First-principles data

[ScCl(H2O)5]²⁺(aq), S = 0 state in an octahedral environment by B3LYP-D4/C-PCM with no outer waters → largest harmonic vibrational wave number ν̃ 3832 1/cm
aqueous [Ce(C6H4O2)2(C6H5O2)(OH)]³⁻, roughly octahedral, doublet, ligand bound by 5 phenolic O, protonated at phenolic O; ligand, in any protonation state: catecholate by B3LYP-D4/C-PCM with no outer waters → largest harmonic vibrational wave number ν̃ 3861 1/cm